Computed values

hydroxyl-terminated α-Al2O3(0001) (15.3 μ-OH/nm²), band of the bend of OH bonded to two Al (the 4th highest in wavenumber of 4 such; 3 modes per cell) at the reacting site after the step O-H* + Hf(MeCp)2Me(OMe) → O-Hf(MeCp)2(OMe)* + CH4, cell area 1.4 nm² by r2SCAN+rVV10 (remark: not checked against measurements; the product may have lower forms; less sure, as it couples to atoms that were held) -> infrared intensity (per cell, field normal to the surface) 6.5 km/mol
Al(C2H5)2(hfac) adsorbed on Al-terminated θ-CuAl2(001), hfac: hexafluoroacetylacetonate by detailed balance with unit sticking on optB88-vdW//rev-vdW-DF2 (remark: the same calculation in rev-vdW-DF2 missed its lab check on binding energies) -> log10 of the desorption rate constant in s⁻¹ (200 °C) -9.6, log10 of the desorption rate constant in s⁻¹ (300 °C) -4.4, log10 of the desorption rate constant in s⁻¹ (400 °C) -0.8
amorphous SiC:H with a hydrogen content of 42 at.% (simulation cell Si40C44H60), reaction Si-C + H2O → Si-OH + H-C of one molecule with one Si-C bond, at one 1.88 Å bond picked as typical, with the attacked Si bonded to 4 C, and the leaving C to 2 H and 2 Si at angles of 107°, 108° and 111° to the bond, with the molecule beside it, before it reacts by r2SCAN+rVV10 (remark: the glass is a bond-switching model) -> distance from the attacked Si to the leaving C 1.88 Å, distance from the attacked Si to the molecule's O 4.49 Å, distance from the molecule's O to the transferred H 0.97 Å, distance from the leaving C to the transferred H 3.21 Å
polar orthorhombic (Pca21) HfO2 with Al on 6.25% of the cation sites and V on 6.25% of the cation sites, fully relaxed, single Hf28Al2V2O64 SQS by r2SCAN+rVV10 -> mean static permittivity (at fixed strain) 28.1, static permittivity along the long axis a (at fixed strain) 20.0, static permittivity along b (at fixed strain) 30.1, static permittivity along the polar axis c (at fixed strain) 34.1
Mo (molybdenum) (Im-3m), Ti_Mo-C_i pair, 108-site supercell, pair separation 2.19 Å, 4 common host neighbors, C coordinated by 5 Mo by r²SCAN -> shortest C-Mo distance 1.94 Å
cubic dysprosia, P in an interstitial position by r2SCAN with HSE06 band edges (remark: a lower state may be missing) -> highest stable charge 5 e, lowest stable charge -3 e
an O vacancy with added S near the interface of amorphous Al2O3 on amorphous InGaZnO4, 0.2 Å into the amorphous InGaZnO4 from interface 1 by HSE06 (remark: one site in one model; a lower structure may be missing; includes a wider rearrangement of the stack; not checked against measurements) -> passivation reaction energy (negative if exothermic) exchanging atoms with orthorhombic S8 (Fermi level at mid-gap of amorphous InGaZnO4) -1.04 eV, passivation reaction energy (negative if exothermic) from H2S, releasing H2 (Fermi level at mid-gap of amorphous InGaZnO4) -0.61 eV
α-cristobalite SiO2(101) with 4.9 single silanols per nm², etch step (*O)3SiF + CF2(g) → (*O)2SiF-CF2-*O (CF2 inserting into the Si-O back bond), 1.63 nm² cell by RPBE//r2SCAN+rVV10 (remark: r2SCAN+rVV10 missed its lab check on barriers) -> activation barrier (from the adsorbed state) 0.99 eV, transition-state energy (relative to the separated reactants) 0.87 eV, reverse barrier 0.87 eV
amorphous indium gallium oxide with an atomic In:Ga ratio of 1:1, O atom (bonded to 2 In and 1 Ga; 3.92 Å from the defect) at interstitial H (charge -1; as H on metal; nearest metals Ga at 1.6 Å, In at 1.9 Å, Ga at 2.7 Å, In at 2.9 Å and Ga at 3.0 Å) by HSE06 on r2SCAN geometries (remark: such values missed their lab check; a learned potential made the glass; usually not the lowest form at this charge) -> quadrupole coupling C_Q of ¹⁷O 3.31 MHz
C2H6 adsorbed on H-terminated 4H-SiC(0001), with one H on each top Si atom, molecular adsorption, coverage 1.02 nm⁻² by r2SCAN+rVV10 -> deformation energy of the surface 0.00 eV, deformation energy of the adsorbate 0.00 eV, interaction energy of the deformed adsorbate and surface -0.14 eV, nonlocal dispersion term of the adsorption energy -0.12 eV
HfZrO4 (HZO) (Pc), defect pair of interstitial O and H in an interstitial position, polar orthorhombic phase, Hf and Zr in alternate (001) planes, charge -3, C1 symmetry, local vibrational mode: the highest of 4 by PBEsol at r2SCAN's lattice -> harmonic wavenumber (96-site cell, one k-point) 1626 cm-1
the aqueous cleavage of the Si-N bond of SiF3-N(SiH3)2 (a cluster model of silicon nitride) by HF with acetic acid, 3 further explicit waters, etchant at 1 mol/L, its parts already together, associative path by LC-ωPBE-D3(BJ)/SMD//B3LYP-D4 (remark: this method missed its lab check) -> Gibbs energy of the reactant complex relative to the separated reactants (25 °C) 30.0 kJ/mol, Gibbs energy of the first transition state relative to the separated reactants (Si-F forms and H transfer, 25 °C) 29.7 kJ/mol, Gibbs energy of the first intermediate relative to the separated reactants (adduct, 25 °C) -4.7 kJ/mol, Gibbs energy of the second transition state relative to the separated reactants (H transfer, 25 °C) 21.6 kJ/mol, Gibbs energy of the second intermediate relative to the separated reactants (adduct, 25 °C) 3.0 kJ/mol, Gibbs energy of the third transition state relative to the separated reactants (Si-O forms, 25 °C) 13.6 kJ/mol